DFT results

Within HSE06+D3(BJ), CuO (P3221) is found to have a density of states within about 0.4 eV of the Fermi energy of 0.400 states/eV per atom and an ω_max(Γ) of the simulation cell of 524.6 cm^-1.
Within HSEsol, Ba2Mg3Zn (R-3m) (remark: without LO-TO splitting) is found to have a highest optical phonon frequency at Γ of 221 cm^-1.
NaLi3HfS4 (P-43m) was studied in vdW-DF3-opt1, where its calculated band gap E_g equals 3.44 eV.
Within HSE12s, Ca2PdNiZn (Imm2) (+3% biaxial strain in the (001) plane, other dimensions held) is found to have a calculated band gap E_g of 0.00 eV.
Within r2SCAN+SOC, Ba2Br5 (Ibam) is found to have a density of states within about 0.4 eV of the Fermi energy of 0.202 states/eV per atom.
Within TASK, CaCu5-type SrPt5 (-1.2% biaxial strain in the (10-10) plane) is found to have a density of states within about 0.2 eV of the Fermi energy of 0.518 states/eV per atom.
Within r2SCAN+rVV10, Sr3Ti2SnO9 (P-3m1) (-2.4% uniaxial strain along [11-20]) is found to have an energy relative to the unstrained structure of 6.436 meV per atom and a tension-positive uniaxial stress of -7.016 GPa.
Within LDA, CdSbO2F (P2_1/m) (+0.5% biaxial strain in the (100) plane) is found to have an energy relative to the unstrained structure of 0.328 meV per atom and an average in-plane normal stress (+ tensile, − compressive) of 0.708 GPa.
ZnCdGe2As4 (I-4) was studied in r2SCAN, where its lowest zone-center optical phonon frequency (negative if imaginary) equals 58.40 cm^-1, its direction-averaged lattice contribution to the thermal conductivity at 300 K equals 10.27 W/(m K), its in-plane (⊥ c) lattice thermal conductivity at 300 K equals 10.30 W/(m K), its c-axis lattice thermal conductivity at 300 K equals 10.20 W/(m K) and its Tr(κ_L)/3 at 300 K with zero isotopic mass variance equals 10.46 W/(m K).
Within v2-sregTM, Al7N3Sb4 (R3) is found to have a hole effective mass (harmonic mean over directions) of 0.915 m0.
WPt2Ni (I4/mmm) (on the lattice of WRu2Ni) was studied in PET-OMat-S (machine-learned potential), where its lowest zone-center optical phonon frequency (negative if imaginary) equals 130.2 cm^-1.
Within PET-OMat-S (machine-learned potential), CuPbAsO4 (P-1) (+1.5% biaxial strain in the (001) plane) is found to have an energy relative to the unstrained structure of 1.869 meV per atom and an average in-plane normal stress (+ tensile, − compressive) of 0.857 GPa.
Within LDA, Ca4YScSe6 (C2/m) (remark: doubtful: it includes the strain energy of another functional's geometry) is found to have a heat of formation of -1.97 eV per atom.
Within MACE-MPA-0 (machine-learned potential), MgMn2O3 (Immm) (remark: not the ground state) is found to have an elastic Debye temperature θ_D of 578.7 K.
Within HSE06, MgZnGe2P4 (I-4) (on the lattice of MgCdGe2P4) is found to have a calculated smallest valence-to-conduction band gap at the same k-point of 1.779 eV.
CsCl-type RuGa was studied in HLE17, where its density of states within about 0.4 eV of the Fermi energy equals 0.853 states/eV per atom.